Computed values

At the r²SCAN+rVV10 level, CuSiSn$_2$Sr in I4mm (keeping the SrPtSn$_2$Si lattice) shows a N(E) within ~0.2 eV of E$_F$ of 0.195 states/eV per atom. At the rSCAN level, BCo$_3$Ti in Pm-3m (remark: doubtful: the average over energy may be far from the value at the Fermi level itself, and can even change the other way) shows a N(E) within ~0.2 eV of E$_F$ of 0.315 states/eV per atom. According to r²SCAN+rVV10, BrClNb in P3m1 (keeping the VBrCl lattice) (remark: doubtful: a missing or small moment may come from starting with too little spin, or none) has a N(E) within ~0.2 eV of E$_F$ of 0.753 states/eV per atom and an average electron speed at the Fermi level of 4.160 10⁵ m/s. At the PBEsol+SOC level, Li$_3$Tl in Fm-3m shows a N(E) within ~0.2 eV of E$_F$ of 0.392 states/eV per atom and an average electron speed at the Fermi level of 7.913 10⁵ m/s. At the OFR2 level, CNTi$_2$ in Cmc2$_1$ (remark: doubtful: the average over energy may be far from the value at the Fermi level itself, and can even change the other way) shows a N(E) within ~0.2 eV of E$_F$ of 0.699 states/eV per atom. According to HSE06 hybrid DFT, Mg$_2$TaTi in P4/mmm (keeping the TiTaIn$_2$ lattice) has a N(E) within ~0.2 eV of E$_F$ of 0.583 states/eV per atom, a spin polarization around the Fermi energy of -5.25 % and a largest atomic spin magnetic moment of 1.241 Bohr magnetons. At the HSE06 hybrid DFT level, Al$_5$Pt in C2/m shows a N(E) within ~0.2 eV of E$_F$ of 0.287 states/eV per atom. At the r²SCAN+SOC level, Bi$_2$La$_2$PSbY$_2$ in P2/m shows a N(E) within ~0.2 eV of E$_F$ of 0.146 states/eV per atom.